{"formula": "Zn₂Ni₃CoSc₆", "sg": "No. 107", "xc": "LDA", "remark": "doubtful: it includes the strain energy of another functional's geometry", "ΔE_mix vs. P4/mmm Sc₃Co₂Zn and P4/mmm Sc₃Ni₂Zn [meV/atom]": -1.746}